Calculated properties

crystal & case & theory & remark & result \\
\hline
short-circuited RuO2(100)/Pca2_1-Hf0.5Zr0.5O2(001)/RuO2(100) heterostructure with each electrode terminated by its O plane & 8 cation planes thick, ordered alloy, rutile RuO2 strained to fit the film, abrupt single-domain model, polarization counted from cubic fluorite, with 1 O added for each outermost cation at its top interface, polarized away from the top interface, at the interface that the polarization points toward & r2SCAN+rVV10 & not checked against measurements; the film reconstructed here & surface density of contacts between the film's Zr and the electrode's Ru 7.6 per nm²; shortest Zr(film)–Ru(electrode) distance 2.97 Å; mean separation of film Zr and electrode Ru atoms in contact across the interface 3.24 Å \\
aqueous cleavage of the Si-Si bond of Si(OH)3-SiH2PH2 (a cluster model of phosphorus-doped silicon) by HF & 3 additional explicit H₂O, etchant at 1 mol L⁻¹, associative reaction path & PBE0-D3(BJ)/SMD//B3LYP-D4 & this method missed its lab check & reactant-complex free energy at 25 °C, referenced to the free reactants 16.2 kJ/mol; Gibbs free energy of the first transition state (Si-F bond formation) relative to the separated reactants at 25 °C 56.4 kJ/mol; G_rel of the 1st intermediate (adduct, T = 25 °C, referenced to separated reactants) 37.9 kJ/mol; Gibbs free energy ΔG at 25 °C of the second transition state, in which the Si–Si bond breaks, referenced to infinitely separated reactants 72.6 kJ/mol; Gibbs energy of the 2nd intermediate with respect to the infinitely separated reactants at 25 °C (bond ruptured, new group attached to the centre) 51.8 kJ/mol; G(TS3, H transfer) − G(isolated reactants) at 25 °C 50.0 kJ/mol \\
second transition state in the aqueous oxidation of the Si-Ge bond of Si(OH)2-Ge on an edge of a ten-atom cage cut from silicon and capped with H, as on a (100) face, with Si elsewhere (a cluster model of SiGe) by peracetic acid & 3 further explicit waters, etchant at 1 mol/L, multistep oxidation; at this point: Ge-O forms, Si-Ge breaks and O-O breaks & ωB97M-V/SMD//B3LYP-D4 & - & bond order (Wiberg) of the Si–Ge linkage to the departing fragment 0.73; q_IAO(central Si) 1.21 e; IAO partial charge of the leaving germanium atom -0.13 e \\
gaseous Cu(NMe2)2 & name: bis(dimethylamido)copper & G0W0@ωB97X-D3(BJ)//ωB97X-D3(BJ) & not checked against measurements & binding energy of occupied level 19, counted from the highest, with levels of like energy grouped 15.1 eV; binding energy of occupied level 20, counted from the highest, with levels of like energy grouped 15.2 eV; binding energy of occupied level 21, counted from the highest, with levels of like energy grouped 15.5 eV; binding energy of occupied level 22, counted from the highest, with levels of like energy grouped 15.8 eV; binding energy of occupied level 23, counted from the highest, with levels of like energy grouped 19.7 eV; binding energy of occupied level 24, counted from the highest, with levels of like energy grouped 22.6 eV \\